Simulation summary

Q: What does r2SCAN+rVV10 give for phenylphosphonic acid adsorbed on a-HfO<sub>2</sub> (6.7 OH/nm²) (1.19 nm² cell) (remark: not checked against measurements; one patch of a glass that a learned potential made)?
A: The adsorption energy of the intact molecule, negative when bound is -2.12 eV.

Task: estimate the optB88-vdW//r2SCAN+rVV10 result for tetrakis(tert-butoxo)hafnium adsorbed on a full inhibitor layer of butylphosphonic acid (bound by BuPO3H2 → PC4H10O3* + ½ H2; 5.4 per nm²) on clean W(110) (1.48 nm² cell) (remark: not checked against measurements).
Answer: adsorption energy of the intact molecule, negative when bound -1.21 eV

Task: estimate the r2SCAN+rVV10 result for (cyclopentadienyl)tris(dimethylamido)hafnium adsorbed on a full inhibitor layer of hexafluoroacetylacetone (enol) (bound by Hhfac → C5HO2F6* + ½ H2; 2.5 per nm²) on clean Ru(0001) (1.57 nm² cell) (remark: not checked against measurements).
Answer: adsorption energy of the intact molecule, negative when bound -0.83 eV

Q: What does r2SCAN+rVV10 give for MoF6 adsorbed on a full inhibitor layer of 3-hexyne (bound by hexyne → C6H9* + ½ H2; 2.8 per nm²), less one molecule per cell, on clean TiN(100) (1.78 nm² cell) (remark: not checked against measurements; its electronic state is in doubt)?
A: The adsorption energy of the intact molecule, negative when bound is -4.96 eV.

Q: What does optB88-vdW//r2SCAN+rVV10 give for bis(ethylcyclopentadienyl)ruthenium adsorbed on a full inhibitor layer of HCOOH (bound by HCOOH + OH* → CHO2* + H2O; 4.1 per nm²) on a-SiO<sub>2</sub> (4.1 OH/nm²) (1.45 nm² cell) (remark: not checked against measurements; one patch of a glass that a learned potential made; the slab has a lower form)?
A: The adsorption energy of the intact molecule, negative when bound is -1.06 eV.

Task: estimate the HSE06-D3(BJ)//r2SCAN+rVV10 result for bis(dimethylamino)dimethylsilane adsorbed on hydroxylated (-111) surface of monoclinic ZrO<sub>2</sub>, with 4.5 bridging OH groups per nm² (1.33 nm² cell) (remark: not checked against measurements; includes a rearrangement of the surface).
Answer: adsorption energy of the intact molecule, negative when bound -1.77 eV

Task: estimate the optB88-vdW//r2SCAN+rVV10 result for thiophene adsorbed on amorphous Si<sub>3</sub>N<sub>4</sub> with 4.3×10¹⁴ cm⁻² NH<sub>2</sub> and 4.3×10¹⁴ cm⁻² NH (1.16 nm² cell) (remark: not checked against measurements; one patch of a glass that a learned potential made; the slab has a lower form).
Answer: adsorption energy of the intact molecule, negative when bound -0.62 eV

Q: What does HSE06-D3(BJ)//r2SCAN+rVV10 give for bis(ethylcyclopentadienyl)ruthenium adsorbed on a full inhibitor layer of ethanol (bound by EtOH + OH* → C2H5O* + H2O; 4.7 per nm²), less one molecule per cell, on amorphous Ta2O5 with 4.7 OH per nm² (1.27 nm² cell) (remark: not checked against measurements; one patch of a glass that a learned potential made; the slab has a lower form)?
A: The adsorption energy of the intact molecule, negative when bound is -0.93 eV.

Q: What does rev-vdW-DF2//r2SCAN+rVV10 give for MoCl5 adsorbed on a full inhibitor layer of aniline (bound by aniline + OH* → C6H6N* + H2O; 4.2 per nm²) on Cu2O(100) with 5.6 bridging OH per nm² (a model of copper's native oxide) (1.43 nm² cell) (remark: not checked against measurements; the adsorbed precursor is ionized, so this holds only at about one per cell)?
A: The adsorption energy of the intact molecule, negative when bound is -0.75 eV.

Task: estimate the optB88-vdW//r2SCAN+rVV10 result for bis(ethylcyclopentadienyl)ruthenium adsorbed on a full inhibitor layer of acetylacetone (enol) (bound by Hacac → C5H7O2* + ½ H2; 2.7 per nm²), less one molecule per cell, on clean Cu(111) (1.48 nm² cell) (remark: not checked against measurements; the inhibitors move aside, over an unknown barrier).
Answer: adsorption energy of the intact molecule, negative when bound -1.12 eV

Q: What does r2SCAN+rVV10 give for MoO2Cl2 adsorbed on a full inhibitor layer of hexanethiol (bound by HexSH + OH* → C6H13S* + H2O; 4.5 per nm²) on a-Al<sub>2</sub>O<sub>3</sub> (7.2 OH/nm²) (1.11 nm² cell) (remark: not checked against measurements; includes a rearrangement of the surface; one patch of a glass that a learned potential made; the slab has a lower form)?
A: The adsorption energy of the intact molecule, negative when bound is -0.52 eV.

Task: estimate the RPBE//r2SCAN+rVV10 result for HfCl4 adsorbed on bare Ta(110) (1.23 nm² cell) (remark: not checked against measurements).
Answer: adsorption energy of the intact molecule, negative when bound -1.06 eV

Task: estimate the optB88-vdW//r2SCAN+rVV10 result for bis(ethylbenzene)molybdenum adsorbed on a full inhibitor layer of acetic acid (bound by AcOH → C2H3O* + O* + ½ H2; 3.9 per nm²), less one molecule per cell, on clean Mo(110) (1.54 nm² cell) (remark: not checked against measurements; the adsorbed precursor is ionized, so this holds only at about one per cell).
Answer: adsorption energy of the intact molecule, negative when bound -1.86 eV